{"formula": "cassiterite (stannic oxide)", "case": "manganese dopant on a tin site (MnSn), net spin 3 μB at charge 0 and 4 μB at charge -1", "xc": "hybrid DFT (HSE06)", "remark": "such energies were too low in their lab check", "E_opt (vertical), electron photoionization to the conduction band from charge -1 [eV]": 1.58, "vertical emission energy for radiative capture of a hole by the defect in charge state -1 [eV]": 1.28}